Simulation summary

sodium hexafluorotitanate (P-31c) by r2SCAN -> ΔH_f -3.5 eV per atom
BeCO3 (Pma2) by PBE -> ΔH_f -1.9 eV per atom [experiment: BeCO3 (phase not stated): formation enthalpy = -245 kcal/mol (298.15 K)]
CsCoO₂ (Fd-3m) by r2SCAN -> ΔH_f -1.4 eV per atom
Cs3Cr2F12 (R3m) by r²SCAN+U -> ΔH_f -2.8 eV per atom
SrAlSbTe₄ (Pnma) by r2SCAN -> ΔH_f -0.8 eV per atom
Nd4O5(O2)2 (C2/m) by r²SCAN+rVV10 -> ΔH_f -2.8 eV per atom
NaOH·2H₂O (P4mm) by r²SCAN+rVV10 -> ΔH_f -1.2 eV per atom
NaV₃C₂O₂ (P6₃/mmc) by r2SCAN -> ΔH_f -1.4 eV per atom
Lu2Sc2Co (Pbcm) by PBEsol -> ΔH_f -0.1 eV per atom
La₂InSn₂ (Pbam) by r2SCAN -> ΔH_f -0.8 eV per atom
chalcopyrite LiGaTe2 (I-42d) by HSEsol -> ΔH_f -0.7 eV per atom
Hf5BeTe2 (I4/mcm), no spin by r²SCAN+rVV10 -> ΔH_f -0.4 eV per atom
AgAsTeO₆ (Imma) by r2SCAN -> ΔH_f -0.9 eV per atom
sodium metavanadate (Pnma) by PBE -> ΔH_f -2.3 eV per atom [experiment: NaVO3 (C2/c): formation enthalpy = -1151 kJ/mol (298 K)]
Tl2AgTaS4 (Cm) by r²SCAN+rVV10 -> ΔH_f -0.7 eV per atom
KNa₃TeO₅ (C2/m) by r²SCAN+rVV10 -> ΔH_f -1.7 eV per atom
Y3PbB (Pm-3m) by r2SCAN -> ΔH_f -0.6 eV per atom
FrKAu₂Cl₆ (P1) by HSEsol -> ΔH_f -1.1 eV per atom
Li₅Pt₃ (R-3m) by r2SCAN -> ΔH_f -0.5 eV per atom
magnesium bismuthide (P-3m1) by HSE06+D3 -> ΔH_f -0.3 eV per atom [experiment: formation enthalpy = -0.317 eV/atom]
CoSiAs₂O₆ (Ima2) by r²SCAN+U -> ΔH_f -1.8 eV per atom
CaSc2F8 (C2/m) by r2SCAN -> ΔH_f -4.2 eV per atom
trirutile-type LiNbMoO₆ by PBE -> ΔH_f -2.3 eV per atom
wurtzite InN (P63mc) by r2SCAN -> ΔH_f -0.1 eV per atom [experiment: formation enthalpy = -17 kJ/mol]
NiMn₃S₆ (P-31c) by r2SCAN -> ΔH_f -0.8 eV per atom
Li₃SbSe₄ (P-43m) by HSE06 -> ΔH_f -0.8 eV per atom
KC₆F (P-6m2) by r²SCAN+rVV10 -> ΔH_f -0.7 eV per atom
lithium beryllium silicate (I-4) by r2SCAN -> ΔH_f -2.8 eV per atom
RbTl₂Al₂F₉ (P4bm) by r2SCAN -> ΔH_f -3.2 eV per atom
LiIn₂AlF₆ (Fm-3m) by r2SCAN -> ΔH_f -2.9 eV per atom
Cs5Cu4O9 (Imm2) by r2SCAN -> ΔH_f -1.1 eV per atom
HgZnGeS4 (I-4) by HSE06 -> ΔH_f -0.5 eV per atom